{"compound": "Pd2AlIn3", "space_group": "Pn-3m", "method": "DFT (PBEsol)", "density of states N(E) averaged over approximately E_F ± 0.4 eV [states/eV per atom]": 0.395, "Γ-point frequency of the computational cell's topmost phonon branch [cm⁻¹]": 202.0, "PdAl₂–PdIn₂ mixing energy (Fm3̄m endmembers as reference) [meV atom⁻¹]": 47.73}
{"compound": "W₂IrRh", "space_group": "P4/mmm, tetragonal", "method": "HSEsol", "computed energy band gap [eV]": 0.00}
{"compound": "Ta4WMoRu2", "space_group": "Amm2", "method": "LAK", "density of states N(E) averaged over approximately E_F ± 0.2 eV [states/eV per atom]": 0.258}
{"compound": "Ta₆O", "space_group": "C2/m, monoclinic", "system": "+1.2% biaxial strain in the (001) plane", "method": "DFT (r2SCAN)", "remark": "without LO-TO splitting", "maximum zone-center phonon frequency (no LO-TO splitting) [cm⁻¹]": 640}